Simulation summary

| Crystal | Symmetry | Method | Bulk modulus [GPa] |
|---|---|---|---|
| ZrTa3Sn2 | Fmm2 | PET-OMAD-S (machine-learned potential) | 149 |
| hexagonal VAlO3 | P63/mmc, no. 194 | MACE-MPA-0 (machine-learned potential) | 183 |
| trigonal CaZrTeO6 | P312, no. 149 | BEEF-vdW | 90 |
| monoclinic Zr2FeSi2 | C2/m, no. 12 | HSE06 hybrid DFT | 171 |
| cubic Pb3SiO | Pm-3m, no. 221 | MACE-MPA-0 (machine-learned potential) | 74 |
| SrCa3Po4 | Pm-3m | GGA-PBEsol | 35 |
| trigonal ordered Al0.5In0.5SiTe3 | P312, no. 149 | rev-vdW-DF2 | 28 |
| orthorhombic Y3Pt3Sn | Cmcm, no. 63 | GGA-PBEsol | 108 |
| CaPt2Al | P4/mmm | GGA-PBEsol | 126 |
| tetragonal ordered In0.5Al0.5Te | I4/mcm, no. 140 | SevenNet-l3i5 (machine-learned potential) | 15 |
| RbTiBr3 | P63/mmc | PET-OMat-S (machine-learned potential) | 14 |
| trigonal ordered Cd0.5Zn0.5Se0.75Te0.25 | P3m1, no. 156 | PET-OMat-S (machine-learned potential) | 45 |
| cubic CuSn2 | Fm-3m, no. 225 | r2SCAN meta-GGA | 72 |
| cubic Mn6FeInO2 | Fm-3m, no. 225 | PET-OMat-S (machine-learned potential) | 71 |
| tetragonal V2PdAuNi8 | P-4m2, no. 115 | MACE-MPA-0 (machine-learned potential) | 212 |
| tetragonal Mg6CdAl | P4/mmm, no. 123 | SevenNet-l3i5 (machine-learned potential) | 42 |